Computed values

| Crystal | Symmetry | Functional | D(E) averaged from about 0.2 eV below to about 0.2 eV above EF [states/eV per atom] |
|---|---|---|---|
| Mo2Ru2CN3 | P3m1, trigonal | GGA-PBEsol | 0.826 |